RaGa2Sb2O7 (R32) by r2SCAN meta-GGA → electron effective mass m_n* (density of states) 3.6 m0, conduction band effective density of states N_c at 300 K 1.7e+20 per cm³, energy distance from the lowest conduction band to the next 0.98 eV, m_h 1.9 m0, hole DOS effective mass 2.0 m0, N_v at 300 K 6.9e+19 per cm³